## ordered Hf0.5Ti0.5O2 (P2_12_12_1)
HSEsol results
calculated energy gap: 4.2 eV
experiment: Hf0.5Ti0.5O2 (orthorhombic, Pbcn): optical gap 3.42 eV (film, annealed, indirect allowed transition, XPS Hf:Ti 0.38:0.62, optical absorption)

## MgAgGaSe3 (Cm)
rSCAN results
hole conductivity effective mass (directional harmonic mean): 0.860 m₀

## MgPbSnTe3 (P3m1), -3% uniaxial strain along [0001]
GGA-PBEsol results
remark: doubtful: the gap is so narrow that the bands may be crossed or inverted
calculated energy gap: 0.1 eV

## Nb6AlSn (Pm-3)
HSE06 hybrid DFT results
calculated energy gap: 0.0 eV